Computed values

| Compound | Case | Theory | Remark | Result |
|---|---|---|---|---|
| clean (0001) surface of cobalt | Si atom (in SiH; bonded to H, and to 3 Co of the surface) of the adsorbed product of the step SiH3* → SiH2* + H* (earlier: SiH4 dissociates at its bond to H), coverage 1.19 per nm² | r2SCAN+rVV10 | the product may have lower forms | d_Si-H 1.49 Å; shortest Si–Co_surf bond distance 2.20 Å; Si-Co bond length to surface (max) 2.25 Å; z coordinate relative to the highest non-hydrogen atom of the slab without adsorbate 1.8 Å |
| H-terminated Si(100)-(2×1) (one H per dimer atom) | surface Si atom (bonded to H and 3 Si, and to Cu of the adsorbate; level with the adsorbate-free surface's top heavy atom) beside the adsorbed product of the step Si-H* + Cu(hfac)2 → Si-Cu(hfac)* + Hhfac, coverage 0.85 per nm² | r2SCAN+rVV10 | the product may have lower forms | d_Si-H 1.50 Å; shortest Si–Si bond length 2.35 Å; Si-Si bond length (max) 2.40 Å; d(Si–Cu_ads) 2.64 Å |